Computed values

tetragonal Fe₆Co₂PtNi (space group P4mm) was studied in DFT-PBEsol, where its total magnetic moment per atom equals 2.05 μB per atom.

VTe2 (space group P-6m2) was studied in DFT (LDA), where its total magnetic moment per atom equals 0.27 μB per atom.

Within vdW-DF2, tetragonal LuMn₂Sn₂ (space group I4/mmm) (fixed LuMn₂Ge₂ cell) is found to have a total magnetic moment per atom of 0.83 μB per atom.

Within hybrid DFT (HSE06), triclinic Ni₁₂AlAgCu₂ (space group P1̄) (-1.5% biaxial strain parallel to (010)) is found to have a total magnetic moment per atom of 0.57 μB per atom.

Within TASK, Ti3Co5Al4 (space group Pmm2) (+3% biaxial strain in the (010) plane) (remark: doubtful) is found to have a total magnetic moment per atom of 0.16 μB per atom.

Within WC, tetragonal FeNi₄Zn₃ (space group P4/mmm) is found to have a total magnetic moment per atom of 0.42 μB per atom.

Within DFT (LDA), monoclinic CrPSe₃ (space group C2/m) is found to have a total magnetic moment per atom of 0.55 μB per atom.

Within hybrid DFT (HSE06), monoclinic Na₂NiSnO₄ (space group P2/m) (parallel spin configuration) is found to have a total magnetic moment per atom of 0.25 μB per atom.

Mo2Co3Pt2Ni (space group I-4m2) was studied in HSE12, where its total magnetic moment per atom equals 0.63 μB per atom.

Within DFT-PBEsol, rhombohedral CoRhCl₆ (space group R3̄) (pressurized to 3 GPa) is found to have a total magnetic moment per atom of 0.00 μB per atom.

Within hybrid DFT (HSE06), Sr3RuO6 (space group C2/m) is found to have a total magnetic moment per atom of 0.20 μB per atom.

trigonal Co₃Ag₄Cu₅ (space group P3m1) was studied in DFT (r2SCAN), where its total magnetic moment per atom equals 0.46 μB per atom.